Simulation summary

We ran HSE03 on Ba-site Sr (Sr(Ba)) in tetragonal BiAg2BaAs (space group P4/nmm) (1 in 8) and found that its DOS within ~0.4 eV of EF is 0.220 states/eV per atom.

We ran DFT-PBEsol on cubic Ru2MnAs (space group Fm-3m) and found that its DOS within ~0.4 eV of EF is 0.594 states/eV per atom, its degree of spin polarisation around EF is 75.80 %, its maximum local spin moment is 3.275 μB, its magnetocrystalline anisotropy energy (MAE, easy axis positive) is 0.000 meV atom⁻¹, its magnetocrystalline anisotropy energy density (positive for an easy axis) is 0.000 MJ/m³ and its orbital contribution to the magnetic moment of the most magnetic element is 0.035 μB.

When tetragonal Rh9MoTa2 (space group P4/mmm) is calculated with DFT (r2SCAN), the DOS within ~0.4 eV of EF is 0.595 states/eV per atom.

We ran DFT (LDA) on Ti3AlO (space group Cmcm) and found that its DOS within ~0.4 eV of EF is 0.662 states/eV per atom.